Computed values

At the TASK level, an O vacancy with added NH near the interface of SiO2 on the polar faces of 4H-SiC (depth 0.7 Å in a-SiO2 from interface 2, on C-face 4H-SiC (000-1)) (remark: one site in one model; the same calculation in HSE06 missed its lab check) shows a position of the +1/0 charge transition level relative to the valence-band maximum of 4H-SiC of 0.04 eV.